Simulation summary

crystal; symmetry; case; functional; remark; result
Cd3SeTe2; P3m1, #156; -3.6% uniaxial strain along [0001]; LDA; -; lowest zone-center optical phonon frequency (negative if imaginary) 26.27 cm^-1
FeAlO3; R32, #155; at 2 GPa; rigid-ion Morse (force field); -; lowest zone-center optical phonon frequency (negative if imaginary) 230.7 cm^-1
ZrTa2N3; C2/m, #12; -; MACE-MPA-0 (machine-learned potential); -; lowest zone-center optical phonon frequency (negative if imaginary) -76.33 cm^-1
ordered W0.25Mo0.75; Cmmm, #65; -3% uniaxial strain along [010]; PET-OMAD-S (machine-learned potential); -; lowest zone-center optical phonon frequency (negative if imaginary) 95.31 cm^-1
BaSrNb2O6; Fm-3m, #225; -; SevenNet-0 (machine-learned potential); -; lowest zone-center optical phonon frequency (negative if imaginary) 63.60 cm^-1
ordered CdSe0.5Te0.5; P3m1, #156; +3% biaxial strain in the (0001) plane, other dimensions held; PET-OMat-S (machine-learned potential); -; lowest zone-center optical phonon frequency (negative if imaginary) 34.86 cm^-1
Ca2MgMoO6; I4/m, #87; -; PBE; -; "lowest zone-center optical phonon frequency (negative if imaginary) -127.3 cm^-1; mean high-frequency relative permittivity 4.972; polarization-averaged long-wavelength refractive index 2.230; ne − no 0.007"
PtNiRuSi6; Imm2, #44; -; PET-OMat-S (machine-learned potential); -; lowest zone-center optical phonon frequency (negative if imaginary) 84.80 cm^-1
Fe3TeO6; R3, #146; -; PET-OMat-S (machine-learned potential); -; lowest zone-center optical phonon frequency (negative if imaginary) 141.3 cm^-1
CsCl-type PdLi; Pm-3m, #221; +2% biaxial strain in the (001) plane; r2SCAN; -; lowest zone-center optical phonon frequency (negative if imaginary) 360.7 cm^-1
FeMn2Ni; P4/mmm, #123; -; PET-OMat-S (machine-learned potential); not the ground state; lowest zone-center optical phonon frequency (negative if imaginary) 162.4 cm^-1
Ca2SnZrO6; Fm-3m, #225; at 15 GPa; PET-MAD-S 1.6+D3(BJ) (machine-learned potential); -; lowest zone-center optical phonon frequency (negative if imaginary) -277.4 cm^-1